With r²SCAN, we obtain for Ge2ON2 (Cmc21) a volumetric mass density of 4.55 g/cm^3, an E_hull (compound itself excluded from the hull) of 4 meV per atom and a cohesive energy of 4.69 eV atom⁻¹.
With r²SCAN, we obtain for ScNbP (#62) a volumetric mass density of 5.47 g/cm^3, an E_hull (compound itself excluded from the hull) of -33 meV per atom, a cohesive energy of 5.78 eV atom⁻¹ and a D(EF) of 0.42 per eV per atom.
Calculations on NaAg4Zn7In4Te16 (I-4) with HSEsol yield a volumetric mass density of 5.75 g/cm^3 and an E_hull (compound itself excluded from the hull) of 48 meV per atom.
With r2SCAN+U, we obtain for GeV2O6 (P-1) a volumetric mass density of 4.83 g/cm^3 and an E_hull (compound itself excluded from the hull) of 62 meV per atom.
With r²SCAN, we obtain for La4Ni3Rh (Pmm2) a volumetric mass density of 7.54 g/cm^3, an E_hull (compound itself excluded from the hull) of 6 meV per atom, a cohesive energy of 4.79 eV atom⁻¹ and a D(EF) of 0.70 per eV per atom.
Calculations on YFe2Si2 (#139) with PBEsol yield a volumetric mass density of 5.89 g/cm^3, an E_hull (compound itself excluded from the hull) of -57 meV per atom and a D(EF) of 0.88 per eV per atom.
Measurements on BaGa2GeS6 (trigonal, R3) find a density of 3.902 g/cm³ (calculated from lattice parameters, X-ray). With r²SCAN, we obtain for BaGa2GeS6 (P1) a volumetric mass density of 3.80 g/cm^3, an E_hull (compound itself excluded from the hull) of -9 meV per atom and a cohesive energy of 4.04 eV atom⁻¹.
With r²SCAN, we obtain for NiBeP (#62) (no spin) a volumetric mass density of 4.92 g/cm^3, a cohesive energy of 4.24 eV atom⁻¹ and a D(EF) of 0.41 per eV per atom.
Calculations on CaMo16O44 (#148) with r²SCAN yield a volumetric mass density of 4.09 g/cm^3, an E_hull (compound itself excluded from the hull) of 5 meV per atom, a cohesive energy of 5.73 eV atom⁻¹ and a D(EF) of 0.17 per eV per atom.
With r²SCAN, we obtain for Sr3Pd3In (#63) a volumetric mass density of 6.25 g/cm^3, an E_hull (compound itself excluded from the hull) of 26 meV per atom, a cohesive energy of 3.52 eV atom⁻¹ and a D(EF) of 0.52 per eV per atom.
With r²SCAN, we obtain for TmMg7 (I4/mmm) a volumetric mass density of 2.98 g/cm^3 and a D(EF) of 0.47 per eV per atom.
With r2SCAN+rVV10, we obtain for Al5Sb3Te3 (P2221) a volumetric mass density of 4.39 g/cm^3, an E_hull (compound itself excluded from the hull) of 10 meV per atom and a cohesive energy of 3.51 eV atom⁻¹.
Calculations on Zr2Ni12P7 (#174) with r²SCAN yield a volumetric mass density of 7.42 g/cm^3, an E_hull (compound itself excluded from the hull) of 1 meV per atom, a cohesive energy of 5.11 eV atom⁻¹ and a D(EF) of 0.35 per eV per atom.
With r²SCAN, we obtain for ordered Hg0.75Cd0.25Te (#215) a volumetric mass density of 7.17 g/cm^3, an E_hull (compound itself excluded from the hull) of 3 meV per atom and a cohesive energy of 1.73 eV atom⁻¹.
Calculations on CrNb7Si8O32 (I-42m) with r²SCAN yield a volumetric mass density of 4.74 g/cm^3, an E_hull (compound itself excluded from the hull) of 108 meV per atom, a cohesive energy of 6.47 eV atom⁻¹ and a D(EF) of 0.22 per eV per atom.
Calculations on Ti3PbB (Pm-3m) with r²SCAN yield a volumetric mass density of 7.37 g/cm^3, an E_hull (compound itself excluded from the hull) of 40 meV per atom, a cohesive energy of 5.02 eV atom⁻¹ and a D(EF) of 0.63 per eV per atom.
Calculations on Hf2Zr2O (#123) with LDA yield a volumetric mass density of 10.60 g/cm^3, an E_hull (compound itself excluded from the hull) of 22 meV per atom and a D(EF) of 0.68 per eV per atom.
With r2SCAN+rVV10, we obtain for CdAl4Sb4S (I-4) a volumetric mass density of 4.42 g/cm^3, an E_hull (compound itself excluded from the hull) of 78 meV per atom and a cohesive energy of 3.35 eV atom⁻¹.
With r2SCAN+rVV10, we obtain for Y2BiO2 (#139) a volumetric mass density of 6.97 g/cm^3, an E_hull (compound itself excluded from the hull) of -67 meV per atom, a cohesive energy of 6.36 eV atom⁻¹ and a D(EF) of 0.12 per eV per atom.
With r²SCAN, we obtain for Ca2Mg7 (#166) a volumetric mass density of 1.70 g/cm^3, an E_hull (compound itself excluded from the hull) of 28 meV per atom, a cohesive energy of 1.85 eV atom⁻¹ and a D(EF) of 0.52 per eV per atom.
With r²SCAN, we obtain for Hf12Ti24C35S (#47) (no spin) a volumetric mass density of 7.76 g/cm^3, a cohesive energy of 7.35 eV atom⁻¹ and a D(EF) of 0.145 per eV per atom.
Calculations on Fe2Co2Al (#139) with r²SCAN yield a volumetric mass density of 7.38 g/cm^3, an E_hull (compound itself excluded from the hull) of 30 meV per atom, a cohesive energy of 4.77 eV atom⁻¹ and a D(EF) of 0.34 per eV per atom.
With r²SCAN, we obtain for orthorhombic YbAlO3 a volumetric mass density of 8.27 g/cm^3, an E_hull (compound itself excluded from the hull) of 23 meV per atom and a cohesive energy of 6.23 eV atom⁻¹.
Calculations on Y2PdAs2 (#186) with r²SCAN yield a volumetric mass density of 6.55 g/cm^3, an E_hull (compound itself excluded from the hull) of 23 meV per atom, a cohesive energy of 5.10 eV atom⁻¹ and a D(EF) of 0.14 per eV per atom.